First-principles data

Within r2SCAN+rVV10, triclinic C₁₀H₂₀Cl₃NbO₂ [P1̄, no. 2] is found to have an electron mass (at 5° from b) of 25 m_e and an electron mass (at 11° from the normal to the bc plane) of 39 m_e.

cubic Ti₆IrGa [Pm3̄, no. 200] was studied in DFT-r2SCAN, where its plasma frequency equals 2.55 eV, its rms Fermi velocity equals 2.57 ×10⁵ m/s, its resistivity times mean free path equals 20.7 ×10⁻¹⁶ Ω m² and its spin polarisation of current equals 21 %.

orthorhombic CsFeAlF₆ [Pnma, no. 62] was studied in r2SCAN+U, where its field gradient Vzz (Cs) equals 1.19 ×10²¹ V/m², its field gradient's asymmetry (Cs) equals 0.35, its quadrupole coupling size (Cs) equals 0.099 MHz, its highest NQR line (Cs) equals 0.021 MHz, its field gradient Vzz (Fe) equals 17.3 ×10²¹ V/m² and its field gradient's asymmetry (Fe) equals 0.23.

Within DFT-r2SCAN, Ca4IrGa12 [Im-3m] is found to have a states at Fermi level with spin-orbit coupling of 0.50 per eV per atom.